First-principles data

NbNi2Te2 [Pnma] was studied in r²SCAN+rVV10, where its bulk modulus K equals 53 GPa.
Within HSE06, CuAlTe2 [P-4m2] is found to have a calculated smallest direct band-gap energy E_g,dir of 1.68 eV and a calculated band gap with SOC of 1.45 eV. Measurements on CuAlTe2 (I-42d) find a band gap of 2.06 eV. Measurements on CuAlTe2 (chalcopyrite, I-42d) find a band gap of 2.06 eV (300 K).
Within r²SCAN+U+rVV10, the (001) surface of MnP4O11 [Cmme] is found to have a surface energy of 0.07 J m⁻².
A (110)-oriented surface of VNi12CuZn2 [P4/mmm] was studied in r2SCAN, where its surface energy equals 2.30 J m⁻².